Task: estimate the MS-B86bl result for a thin (110)-oriented layer of Ca2PdAu (~10 Å thick, outermost Ca replaced by Ba).
Answer: calculated bandgap energy 0.00 eV

Q: What does hybrid DFT (HSE06) give for the (101) facet of tetragonal AgCu5Zn4 (P4/mmm, #123) (11.4-Å-thick slab)?
A: The calculated bandgap energy is 0.00 eV.

Task: estimate the hybrid DFT (HSE06) result for the (010) facet of monoclinic Cs4PtO4 (C2/m, #12) (13.2-Å-thick slab) (remark: doubtful).
Answer: calculated bandgap energy 0.35 eV

Q: What does hybrid DFT (HSE06) give for RbMgBi (P4/nmm)?
A: The calculated bandgap energy is 0.86 eV.

Task: estimate the hybrid DFT (HSE06) result for tetragonal CrZn4 (I4/m, #87).
Answer: calculated bandgap energy 0.00 eV

Q: What does DFT (LDA) give for cubic YRhPdZn (F-43m, #216)?
A: The calculated bandgap energy is 0.00 eV.

Q: What does HISS give for the (010) surface of AgZnGaS3 (Cm) (7.6 Å film)?
A: The calculated bandgap energy is 3.59 eV.

Task: estimate the optPBE-vdW result for Ti2Br4ICl (Pm).
Answer: calculated bandgap energy 0.17 eV

Q: What does HISS give for tetragonal U2Ir2Sn (P4/mbm, #127)?
A: The calculated bandgap energy is 0.00 eV.

Task: estimate the HISS result for orthorhombic MgCd2STe2 (Imm2, #44).
Answer: calculated bandgap energy 2.18 eV

Task: estimate the DFT (r2SCAN) result for a thin (10-11)-oriented layer of Au4InGa2 (slab thickness of about 11 Å, indexed in the ordered cell, Ga atoms nearest the surface replaced with Si).
Answer: calculated bandgap energy 0.00 eV

Q: What does DFT (r2SCAN) give for the (100) facet of orthorhombic Sc2S2Se (Immm, #71) (14.9-Å-thick slab)?
A: The calculated bandgap energy is 1.46 eV.

Q: What does mBEEF give for tetragonal Cs2MgCdAs2 (P-4m2, #115)?
A: The calculated bandgap energy is 0.99 eV.

Task: estimate the hybrid DFT (HSE06) result for NiPtAl4 (P4/mmm).
Answer: calculated bandgap energy 0.00 eV

Q: What does hybrid DFT (HSE06) give for orthorhombic Zn8S3O2SeTe2 (Pmm2, #25)?
A: The calculated bandgap energy is 0.00 eV.

Task: estimate the SOGGA11 result for rhombohedral RbNa2Au3BiSb (R3m, #160).
Answer: calculated bandgap energy 0.29 eV

Task: estimate the AM05 result for Zr2NbBi (P4/mmm).
Answer: calculated bandgap energy 0.00 eV

Task: estimate the HSE12s result for the (10-11) facet of rhombohedral Pt6Ga8Si (R-3, #148) (11.7-Å-thick slab).
Answer: calculated bandgap energy 0.00 eV

Q: What does hybrid DFT (HSE06) give for the (001) facet of orthorhombic Pt4Sn (Imma, #74) (14.7-Å-thick slab)?
A: The calculated bandgap energy is 0.00 eV.

Q: What does hybrid DFT (HSE06) give for tetragonal HfZr2C3 (I4/mmm, #139)?
A: The calculated bandgap energy is 0.00 eV.

Task: estimate the hybrid DFT (HSE06) result for trigonal In2PSb (P-3m1, #164).
Answer: calculated bandgap energy 0.00 eV

Q: What does hybrid DFT (HSE06) give for the (100) facet of tetragonal Mg4PdAl (I422, #97) (13.4-Å-thick slab)?
A: The calculated bandgap energy is 0.00 eV.

Task: estimate the sX-LDA result for rhombohedral Ga2AlBAs4 (R3m, #160).
Answer: calculated bandgap energy 0.51 eV

Q: What does HSE06+D3(BJ) give for a freestanding sheet of tetragonal HfTaSe (P4/nmm, #129) (number of layers: 1)?
A: The calculated bandgap energy is 0.00 eV.

Task: estimate the DFT (LDA) result for the (010) facet of monoclinic Cd4SSe3 (C2/m, #12) (7.9-Å-thick slab) (remark: doubtful: the gap is so narrow that the bands may be crossed or inverted).
Answer: calculated bandgap energy 0.07 eV

Q: What does HISS give for the (100) facet of orthorhombic LaBi2Sb2 (Cmcm, #63) (9.0-Å-thick slab)?
A: The calculated bandgap energy is 0.00 eV.

As measured, TiO2 (I41/amd) has a band gap of 3.2 eV (anatase).
Q: What does hybrid DFT (HSE06) give for anatase titanium(IV) oxide (I4_1/amd, #141)?
A: The calculated bandgap energy is 3.62 eV.

Task: estimate the r2SCAN+SOC result for the (100) surface of ScGa (Cmcm) (15.8 Å film).
Answer: calculated bandgap energy 0.00 eV

Task: estimate the rev-vdW-DF2 result for NpFe2Ge2 (I4/mmm).
Answer: calculated bandgap energy 0.00 eV

Q: What does hybrid DFT (HSE06) give for the (010) surface of Au2GaTe3 (Cc) (13.1 Å film)?
A: The calculated bandgap energy is 0.00 eV.

Task: estimate the hybrid DFT (HSE06) result for the (100) facet of tetragonal Ag8Al (I4/mmm, #139) (12.8-Å-thick slab).
Answer: calculated bandgap energy 0.00 eV

Q: What does HSE12s give for monoclinic FeCo3Ni2 (C2/m, #12)?
A: The calculated bandgap energy is 0.00 eV.